DFT results

Compound; Case; Functional; Remark; Result
freestanding (211)-oriented antipolar Pbca HfO2 thin film with a thickness of 5 cation layers; indexed on a 10.0 × 5.2 × 5.0 Å cell, at -3% biaxial strain, bare; r²SCAN+rVV10; "not checked against measurements; the k-mesh can miss a band edge"; average bulk-based EA of the two surfaces 2.99 eV
T-phase (P42/nmc) ZrO2 (101) film with 5 layers of metal ions and vacuum on both sides; indexed on a 3.6 × 3.6 × 5.2 Å cell, 2×1 cell, bare; r²SCAN+rVV10; "not checked against measurements; the k-mesh can miss a band edge"; average bulk-based EA of the two surfaces 2.99 eV
unsupported (111) nanosheet comprising 5 cationic layers of orthorhombic Pca21-Hf0.5Zr0.5O2; polar axis c, Hf and Zr in alternate planes, with 1 × (O replaced by N on the positive face and H⁺ added on the negative face) per 45 Å² cell; one-shot HSE06 on r²SCAN+rVV10 orbitals and geometries; "not checked against measurements; sensitive to the arrangement of H; the k-mesh can miss a band edge"; "bulk-based EA of the positively polarized surface 2.10 eV; bulk-based EA of the negatively polarized surface 1.39 eV"